Simulation summary

P incorporated on the O sublattice (P<sub>O</sub>) in ferroelectric LiNbO<sub>3</sub> (No. 161) was studied in DFT-r2SCAN, where its Bader charge of the P atom (defect charge +5) equals 2.20 e, its Bader charge of the P atom (defect charge +3) equals 1.37 e and its Bader charge of the P atom (defect charge -1) equals -1.01 e.
Within r2SCAN+rVV10, the reaction MoOF4 → MoOF3* + F* at a full inhibitor layer of acetylacetone (enol) (bound by Hacac → C5H7O2* + ½ H2; 3.4 per nm²), less one molecule per cell, on bare (100) face of TiN (1.78 nm² of surface per supercell) (remark: not checked against measurements) is found to have an activation barrier (from the adsorbed state) of 0.09 eV.
CF on fluorinated α-Al<sub>2</sub>O<sub>3</sub>(0001) with 15.3 bridging F/nm² (molecularly adsorbed at 0.73 per nm²) was studied in RPBE-D3//r2SCAN+rVV10 (remark: not checked against measurements; at best metastable, as a reacted form is lower in r2SCAN+rVV10), where its adsorption energy (negative if bound) equals -0.12 eV.
a T-phase (P42/nmc) ZrO<sub>2</sub> (100) film with 8 layers of metal ions and vacuum on both sides (indices referred to a 3.6 × 3.6 × 5.2 Å cell, 1 × (2 N substituting for 3 O) per 37 Å² surface cell on each side) was studied in r2SCAN+rVV10 (remark: not checked against measurements; it may have no barrier to the lower form; only metastable), where its mean bond length in cation layer 1 (counted from the surface, mean of both faces) equals 2.065 Å, its mean bond length in cation layer 2 (counted from the surface, mean of both faces) equals 2.135 Å, its mean bond length in cation layer 3 (counted from the surface, mean of both faces) equals 2.189 Å and its mean bond length in cation layer 4 (counted from the surface, mean of both faces) equals 2.160 Å.
One H2O molecule in hydrogenated amorphous silicon (a-Si:H) containing 10% hydrogen (H<sub>12</sub>Si<sub>108</sub> supercell) (bottleneck in one glass model, ring made of 10 silicon atoms, centred 1.92 Å from the nearest unperturbed host atom, closest guest–host contact O–Si at 1.86 Å) was studied in r2SCAN+rVV10 (remark: not checked against measurements; a learned potential made the glass; for the intact gas, which may also react with the glass; the gas is partly an ion, which semilocal DFT favours; a lower path may be missing), where its barrier to permeation (highest point of the easiest path through the glass, relative to the free gas) equals 3.25 eV, its barrier to diffusion (highest point of the easiest path through the glass, relative to the lowest site) equals 3.82 eV and its zero-point correction to the barrier to permeation equals 0.00 eV.
an isolated pair of neutral V and Xe atoms (lowest electronic state found, classical scattering by the repulsive part of the potential, by centre-of-mass energy) was studied in scalar-relativistic LDA (remark: not checked against measurements), where its momentum-transfer cross section (at 100 eV) equals 4.77 Å², its momentum-transfer cross section (at 300 eV) equals 2.90 Å², its momentum-transfer cross section (at 1000 eV) equals 1.49 Å² and its momentum-transfer cross section (at 3000 eV) equals 0.770 Å².
wurtzite Al<sub>0.67</sub>Sc<sub>0.33</sub>N doped with Hf (6.25% of cation sites), charge-compensated by cation vacancies (2.08% of cation sites) (fully relaxed Al<sub>28</sub>Sc<sub>16</sub>Hf<sub>3</sub>N<sub>48</sub> supercell, one special quasi-random structure) was studied in r2SCAN+rVV10, where its volume per cation site equals 23.47 Å³, its c/a ratio equals 1.495 and its mean internal parameter u equals 0.4051.
gaseous ZrHCl (name: chlorohydridozirconium) was studied in PBE0-D3(BJ)//ωB97X-D3(BJ) (remark: the singlet is spin-contaminated, so the true gap is probably about twice this), where its electronic energy of the singlet relative to the triplet equals 0.16 eV.